DFT results

1. ε-Au3In, Au_In + In_Au antisite pair, charge: 0: r2SCAN energy to exchange two nearby atoms 0.43 eV
2. η-Zr4Pd2O, Pd_Zr + Zr_Pd antisite pair, charge: 0: r2SCAN energy to exchange two nearby atoms 0.93 eV
3. Ta6S (P-1), S_Ta + Ta_S antisite pair, charge: 0: r2SCAN energy to exchange two nearby atoms 2.49 eV
4. dimagnesium silicide (Pnma), Mg_Si + Si_Mg antisite pair, charge: 0: r2SCAN energy to exchange two nearby atoms 2.12 eV
5. MgCu4Sn (F-43m), Mg_Sn + Sn_Mg antisite pair, charge: 0: r2SCAN energy to exchange two nearby atoms 1.02 eV
6. La10Si8O3 (P6/mmm), La and Si on each other's sites, charge: 0: r2SCAN (remark: ends as another defect, in which an exchanged atom lies far from the site that it was given) energy to exchange two nearby atoms 4.00 eV
7. Na2PaBr6 (P42/mnm), Na and Pa on each other's sites, charge: 0: r2SCAN+rVV10 energy to exchange two nearby atoms 2.95 eV
8. τ7-Fe2Al3Si3, Al_Si + Si_Al antisite pair, charge: 0: r2SCAN energy to exchange two nearby atoms 0.20 eV
9. L12-ordered Mn3Ir, Ir_Mn + Mn_Ir antisite pair, charge: 0: r2SCAN energy to exchange two nearby atoms 0.89 eV
10. SrTiGeO5 (P21/c), Ge and Ti on each other's sites, charge: 0: r2SCAN energy to exchange two nearby atoms 0.66 eV
11. α-ditantalum carbide (P-3m1), C_Ta + Ta_C antisite pair, charge: 0: r2SCAN (remark: ends as another defect, in which an exchanged atom lies far from the site that it was given) energy to exchange two nearby atoms 14.00 eV
12. dihafnium silicide (I4/mcm), Hf_Si + Si_Hf antisite pair, charge: 0: r2SCAN energy to exchange two nearby atoms 4.97 eV
13. Y5ScN6 (C2/m), Sc and Y on each other's sites, charge: 0: r2SCAN energy to exchange two nearby atoms -0.01 eV
14. SnV4O12 (C2), Sn–V antisite pair, charge: 0: r2SCAN energy to exchange two nearby atoms 1.83 eV
15. ZrMoGe (Pnma), Mo_Zr + Zr_Mo antisite pair, charge: 0: r2SCAN energy to exchange two nearby atoms 1.58 eV
16. Heusler Co2ZrSn, Sn_Zr + Zr_Sn antisite pair, charge: 0: r2SCAN energy to exchange two nearby atoms 2.88 eV
17. SbAsO4 (P2_1/m), As_Sb + Sb_As antisite pair, charge: 0: r2SCAN+rVV10 energy to exchange two nearby atoms 1.65 eV
18. Ru3IrO8 (Immm), Ir_Ru + Ru_Ir antisite pair, charge: 0: r2SCAN energy to exchange two nearby atoms 0.01 eV
19. ScGaO3 (C2/c), Ga and Sc on each other's sites, charge: 0: r2SCAN energy to exchange two nearby atoms 1.04 eV
20. MgInAlSe4 (I-4), Al_In + In_Al antisite pair, charge: 0: r2SCAN+rVV10 energy to exchange two nearby atoms 0.11 eV
21. CrB-type YSi (Cmcm), Si and Y on each other's sites, charge: 0: r2SCAN (remark: ends as another defect, in which an exchanged atom lies far from the site that it was given) energy to exchange two nearby atoms 5.03 eV
22. Mg4TiN4 (P-1), Mg and Ti on each other's sites, charge: 0: r2SCAN energy to exchange two nearby atoms 1.23 eV
23. B20 PdGa, Ga_Pd + Pd_Ga antisite pair, charge: 0: r2SCAN energy to exchange two nearby atoms 1.94 eV
24. Gd3Y5O12 (P1), Gd_Y + Y_Gd antisite pair, charge: 0: r2SCAN energy to exchange two nearby atoms 0.00 eV
25. tetragonal barium dioxide (I4/mmm), Ba_O + O_Ba antisite pair, charge: 0: r2SCAN (remark: ends as another defect, in which an exchanged atom lies far from the site that it was given) energy to exchange two nearby atoms 7.89 eV
26. Ru2B3 (P6_3/mmc), B_Ru + Ru_B antisite pair, charge: 0: r2SCAN (remark: ends as another defect, in which an exchanged atom lies far from the site that it was given) energy to exchange two nearby atoms 8.64 eV
27. germanium disulphide (P4_2/nmc), Ge_S + S_Ge antisite pair, charge: 0: r2SCAN+rVV10 energy to exchange two nearby atoms 3.44 eV
28. NiPt3Si4 (P2_1/m), Ni_Pt + Pt_Ni antisite pair, charge: 0: r2SCAN energy to exchange two nearby atoms -0.07 eV
29. BaAu2P4 (Fddd), Au_Ba + Ba_Au antisite pair, charge: 0: r2SCAN (remark: ends as another defect, in which an exchanged atom lies far from the site that it was given) energy to exchange two nearby atoms 3.72 eV
30. beta-niobium hemicarbide (P-31m), C_Nb + Nb_C antisite pair, charge: 0: r2SCAN (remark: ends as another defect, in which an exchanged atom lies far from the site that it was given) energy to exchange two nearby atoms 11.01 eV
31. HoPd2Ge2 (I4/mmm), Ge_Pd + Pd_Ge antisite pair, charge: 0: r2SCAN energy to exchange two nearby atoms 1.59 eV
32. theta-aluminum(III) oxide, Al_O + O_Al antisite pair, charge: 0: r2SCAN (remark: ends as another defect, in which an exchanged atom lies far from the site that it was given) energy to exchange two nearby atoms 13.49 eV